Computed values

GGA-PBE gives PdNiSi2 (Pmn21) (+3% uniaxial strain along [001], other dimensions held) a density of states within about 0.2 eV of the Fermi level of 0.273 states/eV per atom, an energy relative to the unstrained cell of 8.581 meV/atom and a uniaxial stress, positive in tension of 6.338 GPa.

rev-vdW-DF2 predicts that TaIrS4 (tantalum iridium sulfide) (No. 10) has a density of states within about 0.2 eV of the Fermi level of 0.241 states/eV per atom.

GGA-PBEsol predicts that a freestanding sheet of NbS2 (niobium sulfide) has a density of states within about 0.2 eV of the Fermi level of 0.837 states/eV per atom and a mean in-plane Young's modulus of the sheet of 94.32 N/m.

GGA-PBE predicts that HfTi4N5 (Immm) (at 8 GPa) has a density of states within about 0.2 eV of the Fermi level of 0.401 states/eV per atom.

GGA-PBEsol predicts that VNbS4 (vanadium niobium sulfide) (No. 65) (at a pressure of 8 GPa) has a density of states within about 0.2 eV of the Fermi level of 0.610 states/eV per atom.

AM05 predicts that SnGeSi2P4 (No. 82) has a density of states within about 0.2 eV of the Fermi level of 0.329 states/eV per atom.

AM05 gives the Ti-V-Cu compound Ti2VCu3 (No. 156) (at a pressure of 8 GPa) a density of states within about 0.2 eV of the Fermi level of 0.856 states/eV per atom.

r²SCAN predicts that ZnTe (zinc telluride) (No. 194) (at a pressure of 1 GPa) has a density of states within about 0.2 eV of the Fermi level of 0.227 states/eV per atom and a mean Fermi velocity of 5.627 10⁵ m/s.

GGA-PBEsol gives TiWN2 (titanium tungsten nitride) (No. 166) a density of states within about 0.2 eV of the Fermi level of 0.510 states/eV per atom and a mean Fermi velocity of 6.280 10⁵ m/s.

GGA-PBEsol predicts that vacancy-ordered double perovskite Cs2WCl6 (No. 225) has a density of states within about 0.2 eV of the Fermi level of 1.326 states/eV per atom.

revPBE predicts that ZrTi2MoN4 (zirconium titanium molybdenum nitride) (No. 160) (at a pressure of 3 GPa) has a density of states within about 0.2 eV of the Fermi level of 0.458 states/eV per atom.

AM05 gives Li2AuGe (lithium gold germanide) (No. 216) a density of states within about 0.2 eV of the Fermi level of 0.253 states/eV per atom and a mean Fermi velocity of 9.928 10⁵ m/s.

r²SCAN gives a freestanding sheet of WTaS2Te2 a density of states within about 0.2 eV of the Fermi level of 0.537 states/eV per atom.

PBE+rVV10L predicts that the Mn-Co-Pt compound MnCo6Pt (No. 123) (under biaxial strain of -0.75% in the (100) plane) has a density of states within about 0.2 eV of the Fermi level of 1.559 states/eV per atom, a spin polarisation near the Fermi level of -20.97 % and a largest spin moment on one atom of 1.512 μB.

DFT-LDA predicts that rock-salt SnSb (Fm-3m) (-1% uniaxial strain along [001]) has a density of states within about 0.2 eV of the Fermi level of 0.429 states/eV per atom, a mean Fermi velocity of 13.82 10⁵ m/s, an energy relative to the unstrained cell of 1.557 meV/atom and a uniaxial stress, positive in tension of -1.585 GPa.

DFT-LDA predicts that Pb2Si3C3Sn2 (R3m) has a density of states within about 0.2 eV of the Fermi level of 0.315 states/eV per atom.